DFT results

Within B2GP-PLYP-D3(BJ)//ωB97X-D3(BJ), the gas-phase dissociative ionization e⁻ + TeHEt → TeEt + H⁺ + 2 e⁻ (remark: not checked against measurements) is found to have a thermochemical threshold energy at 0 K of 16.19 eV. a T-phase (P42/nmc) Hf0.5Zr0.5O2 (100) film with 8 layers of metal ions and vacuum on both sides (indexed on a 3.6 × 3.6 × 5.2 Å cell, Hf and Zr in alternate planes, bare) was studied in r2SCAN+rVV10 (remark: not checked against measurements; the film left that phase as it relaxed, and what it became depends on the search), where its spacing between cation layers 1 and 2 (counted from the surface, mean of both faces) equals 1.165 Å, its spacing between cation layers 2 and 3 (counted from the surface, mean of both faces) equals 2.471 Å, its spacing between cation layers 3 and 4 (counted from the surface, mean of both faces) equals 1.317 Å and its spacing between cation layers 4 and 5 (counted from the surface, mean of both faces) equals 2.363 Å. CO/RhAl(110) with mixed Al/Rh termination was studied in optB88-vdW//rev-vdW-DF2 (remark: the same calculation in rev-vdW-DF2 missed its lab check), where its adsorption energy (negative if bound) equals -1.81 eV and its formation energy (against CH4(g), H2O(g) and H2(g)) equals 0.82 eV. Within transition-state theory on rev-vdW-DF2//r2SCAN+rVV10, the etch step (*N)2(*NH)Si(SH) + HF(g) → (*N)2(*NH)SiF + H2S(g) (HF replacing SH) on β-Si3N4(0001) with surface group densities of 6.0 nm⁻² for NH2 and 6.0 nm⁻² for NH (1.50 nm² cell) (remark: r2SCAN+rVV10 missed its lab check on barriers) is found to have a log10 of the rate of crossing the barrier in s⁻¹ (from the gas at 1 Torr, per free site, 25 °C) of -18.8, a log10 of the rate of crossing the barrier in s⁻¹ (from the gas at 1 Torr, per free site, 250 °C) of -9.7, a log10 of the rate of crossing the barrier in s⁻¹ (from the gas at 1 Torr, per free site, 600 °C) of -4.7, a log10 of the rate constant of crossing the barrier in s⁻¹ (from the adsorbed state, 25 °C) of -16.3, a log10 of the rate constant of crossing the barrier in s⁻¹ (from the adsorbed state, 250 °C) of -4.1 and a log10 of the rate constant of crossing the barrier in s⁻¹ (from the adsorbed state, 600 °C) of 2.3. Within r2SCAN+rVV10, CF3-adsorbed hydroxylated m-ZrO2 (-111) surface, 4.5 bridging OH groups/nm² (coverage 0.75 per nm², intact) (remark: the gap nearly closes, so it's sensitive to the cell and method; a bond of the surface opens) is found to have a deformation energy of the surface of 2.96 eV, a deformation energy of the adsorbate of 0.32 eV, an interaction energy of the deformed adsorbate and surface of -4.32 eV, a nonlocal dispersion term of the adsorption energy of -0.13 eV, a zero-point energy change on adsorption of 0.07 eV and a highest harmonic wavenumber of the adsorbate of 1334 cm-1. Al(Me-amd)Cl adsorbed on Al/Sc-terminated Al3Sc(111) (Me-amd: N,N'-dimethylacetamidinate) was studied in optB88-vdW//rev-vdW-DF2 (remark: the same calculation in rev-vdW-DF2 missed its lab check), where its formation energy (against Al(s), CH4(g), NH3(g), HCl(g) and H2(g)) equals 0.57 eV. The reaction SiH3Cl(g) → SiH2Cl* + H* (dissociative adsorption) at the two atoms of one dimer (bare Ge and bare Ge) on 2×1-reconstructed Ge(001), otherwise H-terminated (2.56 nm² cell) was studied in r2SCAN+rVV10, where its zero-point correction to the activation barrier (from the adsorbed state) equals -0.06 eV, its zero-point correction to the transition-state energy (relative to the separated reactants) equals -0.03 eV, its zero-point correction to the adsorption energy before reaction equals 0.02 eV and its zero-point correction to the reaction energy (from the separated reactants to the product) equals 0.02 eV. the gas-phase dissociative ionization e⁻ + CF3COMe → CF3C(O)CH2 + H⁺ + 2 e⁻ (parent molecule: 1,1,1-trifluoroacetone) was studied in ωB97M-V//ωB97X-D3(BJ), where its thermochemical threshold energy at 0 K equals 17.51 eV. Within ωB97M-V/SMD//B3LYP-D4 with 12 explicit outer waters and a learned potential's vibrations, the aqueous conversion of [ZrCl3(OH)(H2O)2] (octahedral, singlet) to [ZrCl3(OH)(H2O)3] (pentagonal bipyramidal, singlet) (balanced by liquid water) (remark: not checked against measurements; unsure by about 10 kJ/mol) is found to have a standard Gibbs energy change at 25 °C of 14.0 kJ/mol. An In atom (bonded to 5 O; 3.79 Å from the defect) at interstitial H (charge -1; as a hydroxyl; nearest metals Ga at 2.4 Å, Zn at 2.6 Å, Ga at 2.6 Å, Ga at 2.6 Å and In at 2.9 Å) in amorphous mixed oxide of indium, gallium and zinc in the atomic proportions 2:1:1 was studied in HSE06 on r2SCAN geometries (remark: such values missed their lab check, which had only other elements; a learned potential made the glass; the structure isn't a minimum in HSE06; metals trap two of the electrons, and in HSE06 such forms are almost never as stable as charge +1; includes a lasting rearrangement of the glass), where its quadrupole coupling C_Q of ¹¹⁵In equals 82 MHz. the tetragonal polymorph of ZrO2 (P42/nmc) with 12.5% of its cation sites taken by Sc and 12.5% by Ta (stress-free, one quasi-random Zr24Sc4Ta4O64 cell) was studied in HSE (remark: not checked against measurements; the tetragonal cell is distorted, and is tetragonal only on average), where its shortest edge of the pseudocubic cell equals 5.060 Å, its middle edge of the pseudocubic cell equals 5.073 Å and its longest edge of the pseudocubic cell equals 5.256 Å. Within r2SCAN+rVV10, a C atom (in C2H3O; bonded to O and C, and to 3 Ta of the surface) of reacted acetic acid (split into C2H3O (on Ta) and OH (on Ta)) on clean Ta(110) surface (coverage 0.81 per nm²) (remark: other products may be lower) is found to have a bond length C-O of 1.47 Å, a bond length C-C of 1.50 Å, a shortest bond length C-Ta (to the surface) of 2.26 Å, a longest bond length C-Ta (to the surface) of 2.30 Å and a height above the adsorbate-free surface's top heavy atom of 1.5 Å. monoclinic (P21/c) ZrO2 with La on 3.12% of the cation sites and Nb on 3.12% of the cation sites (stress-free, one quasi-random Zr30LaNbO64 cell) was studied in r2SCAN+rVV10, where its mean Bader charge of La equals 2.14 e, its mean Bader charge of Zr equals 2.68 e, its mean Bader charge of Nb equals 2.87 e and its mean Bader charge of O equals -1.33 e. Within RPBE//r2SCAN+rVV10, the reaction H2S(g) → S(surface) + H2(g) on initially bare Cu(111), after adsorbing 18.2 S per nm² (0.66 nm² cell) (remark: r2SCAN+rVV10 missed its lab check; a rebuilt layer, which a real surface needn't reach) is found to have a mean reaction energy (from zero up to this coverage) of -0.17 eV. Within rev-vdW-DF2, Br in place of one Ru atom 2.3 Å below the Ru(10-11) surface (remark: metastable, as the impurity lies over 1 eV lower away from the site) is found to have a height of Br above the clean surface's top atoms of -1.85 Å, a displacement of Br from the lattice site of 0.46 Å, a distance from Br to the nearest Ru of 2.43 Å, a Bader charge of Br of -0.13 e and a largest displacement of a host atom of 0.22 Å. the gas-phase dissociative ionization e⁻ + BMe(NEt2) → B(NEt2)⁺ + CH3 + 2 e⁻ was studied in B2GP-PLYP-D3(BJ)//ωB97X-D3(BJ) (remark: not checked against measurements), where its thermochemical threshold energy at 0 K equals 10.79 eV. The etch step (*Si)CF3 + F2(g) → *SiF + CF4(g) (F2 breaking the last C-Si back bond; once the site has reacted with 2 F2; C in place of the reacting Si atom) on F/Si(100)-(2×1) with F-Si-Si-F dimers (1.18 nm² cell) was studied in r2SCAN+rVV10 (remark: may include the relief of strain in an etched pit), where its zero-point correction to the reaction energy (from the separated reactants to the separated products) equals 0.08 eV. Within GGA-PBEsol, a vacant silicon site in IrSi (#62) (remark: the same calculation in r2SCAN missed its lab check on diffusion in compounds; the perfect crystal would probably distort at 0 K; a lower path may exist; the crystal distorts easily, so it may depend on the cell) is found to have a migration barrier (along a) of 1.52 eV and a migration barrier (along c) of 1.52 eV. SiH2Cl2 adsorbed on amorphous InGaZnO4 with 6.9 OH per nm² (coverage 0.86 per nm², intact) was studied in r2SCAN+rVV10 (remark: not checked against measurements; one small patch, and a learned potential made the glass; the surface is metastable, as it has a lower form; at best metastable, as a reacted form is lower in r2SCAN+rVV10), where its adsorption energy (negative if bound) equals -1.11 eV. Within r2SCAN on r2SCAN+rVV10 geometries, a free-standing (111) film of 4 cation layers cut from polar orthorhombic (Pca21) HfO2 (polar axis c, with 1 × (OH⁻ added on the positive face and H⁺ added on the negative face) per 45 Å² cell) (remark: not checked against measurements) is found to have a surface energy (mean of both faces, relative to the crystal and free H2O at 0 K) of 1.06 J/m², an energy relative to the bulk monoclinic (P21/c) phase and free H2O at 0 K of 433.0 meV per cation, an energy of the crystal that it was cut from relative to the bulk monoclinic (P21/c) phase of 61.7 meV per cation and an energy change from the bare film (per pair of charges put on the faces, taking up H2O, negative if favorable) of -2.274 eV. The reaction MoO2Cl2 → MoO2Cl* + Cl* at a full inhibitor layer of ethanol (bound by EtOH → C2H5O* + H*; 5.1 per nm²), less one molecule per cell, on bare C54 TiSi2(001) surface (1.57 nm² cell, gas at 10 Pa) was studied in transition-state theory on optB88-vdW//r2SCAN+rVV10 (remark: not checked against measurements; an unconfirmed saddle; other bonds change too; the inhibitors move aside, over an unknown barrier; the product can fall back, so it assumes a further step that takes 1 s; the slab has a lower form; with estimated vibrations), where its log10 of the net rate per site in s⁻¹, ignoring competing reactions (250 °C) equals 4.0, its log10 of the net rate per site in s⁻¹, ignoring competing reactions (400 °C) equals 2.2 and its log10 of the net rate per site in s⁻¹, ignoring competing reactions (550 °C) equals -0.7. the reaction Ir(EtCp)(chd)* + O* → Ir(cyclo[CH2CHCHCHCHCH])(EtCp)* + OH* on Ir(111) precovered with 7.4 O per nm² (1.61 nm² cell, chd: 1,3-cyclohexadiene) was studied in RPBE//rev-vdW-DF2 (remark: the barrier may be too high, as the path starts above the reactants' lowest state; it binds differently on the clean surface; the clean surface's cell may differ in width), where its energy of the transition state less that on the clean surface, both relative to the gas equals 0.30 eV. Random substitution of cobalt by silicon in Co (#194) (12.0 per 100 lattice sites, begun with parallel moments) was studied in r2SCAN on PBEsol geometries (remark: this functional tends to overestimate metals' moments), where its density of states at the Fermi level equals 0.73 states/(eV atom). HfO2 (polar orthorhombic Pca2₁) doped with Gd on 12.5% of the cation sublattice and charge-balanced by vacancies on 3.12% of O sites ((111) film at +2% biaxial strain, one quasi-random Hf28Gd4O62 cell) was studied in GGA-PBEsol (remark: not checked against measurements), where its lattice constant a equals 5.280 Å, its lattice constant b equals 5.112 Å and its lattice constant c equals 5.140 Å. ZrRuSi (#189) (r2SCAN structure) was studied in GGA-PBEsol, where its product ρλ of resistivity and mean free path (constant mean free path, along a) equals 39.3 ×10⁻¹⁶ Ω m², its product ρλ of resistivity and mean free path (constant mean free path, along c) equals 6.76 ×10⁻¹⁶ Ω m² and its product ρλ of resistivity and mean free path (constant mean free path, from the conductivity's mean over directions) equals 15.1 ×10⁻¹⁶ Ω m². heavily doped β-Ga2O3 (C2/m) in which H occupies 1.11% of the O positions (N_H = 6.3×10²⁰ cm⁻³) (periodic array of neutral dopants, site beside 3 Ga (1 of them tetrahedral), at the undoped r2SCAN lattice, site symmetry m, no spin-orbit coupling) was studied in r²SCAN (remark: the same calculation in HSE06 missed its lab check; another form is close in energy, and other methods may prefer it), where its optical effective mass along a (undoped host with as many electrons in rigid bands) equals 0.398 m_e, its optical effective mass along b (undoped host with as many electrons in rigid bands) equals 0.391 m_e and its optical effective mass normal to a and b (undoped host with as many electrons in rigid bands) equals 0.382 m_e. Within vdW-DF2, HCl on the bare titanium (0001) surface (coverage 0.84 per nm², reacted: split into Cl (on Ti) and H (on Ti), 1 Cl-H bond opened) is found to have a shortest bond from adsorbate Cl to surface Ti of 2.57 Å. The 84 O atoms in amorphous mixed oxide of indium, gallium and zinc in the atomic proportions 1:1:4 (defect-free, quenched sample 4) was studied in r²SCAN (remark: not checked against measurements; a learned potential made the glass), where its standard deviation over atoms of the initial-state O 1s shift equals 0.39 eV, its lowest initial-state O 1s binding-energy shift (relative to their mean) equals -0.64 eV and its highest initial-state O 1s binding-energy shift (relative to their mean) equals 1.42 eV. Within scalar-relativistic LDA, an isolated pair of neutral Rb and Cs atoms (lowest electronic state found, head-on collision, by centre-of-mass energy) (remark: not checked against measurements) is found to have a distance of closest approach (at 1 eV) of 2.688 Å, a distance of closest approach (at 3 eV) of 2.375 Å, a distance of closest approach (at 10 eV) of 2.005 Å, a distance of closest approach (at 30 eV) of 1.659 Å, a distance of closest approach (at 100 eV) of 1.282 Å and a distance of closest approach (at 300 eV) of 0.968 Å. Within r2SCAN-D4/SMD//B3LYP-D4 with no outer waters, the uptake of dissolved C3H3NS by the aqueous [Cu(H2O)4]⁺ cation to form [Cu(C3H3NS)(H2O)3]⁺ with loss of one H2O (ligand, in any protonation state: thiazole) (remark: the same calculation in ωB97M-V/SMD missed its lab check; the method's mean absolute error on like measurements is 8.8 log units) is found to have a log10 of the binding constant at 25 °C of 5.5. Within ωB97X-D3(BJ), gaseous GeBr3I⁻ (doublet, anion of: tribromoiodogermane) is found to have a Hirshfeld charge on the Ge atom of 0.17 e, a least positive Hirshfeld charge on one Br atom of -0.31 e, a most positive Hirshfeld charge on one Br atom of -0.26 e, a Hirshfeld charge on the I atom of -0.34 e, a Hirshfeld spin population on the Ge atom of 0.26 and a lowest Hirshfeld spin population on one Br atom of 0.09. Within r²SCAN, an O atom (bonded to 3 In and 1 Ga; 3.48 Å from the defect) at interstitial H (charge -1; as a hydroxyl; nearest metals Ga at 2.6 Å, In at 2.6 Å, In at 2.6 Å, In at 2.7 Å and In at 3.2 Å) in a-In-Ga-O (cation ratio In:Ga = 1:1) (remark: not checked against measurements; a learned potential made the glass; it may ionize in a larger cell; metals trap two of the electrons, and in HSE06 such forms are almost never as stable as charge +1; without the cell's charged background, about 0.2 eV higher per unit of positive charge; with the core hole its sign may differ) is found to have an initial-state O 1s binding-energy shift (relative to its element's mean in the defect-free film) of -0.23 eV and an initial-state O 1s binding-energy shift (relative to the same atom without the defect) of -0.07 eV.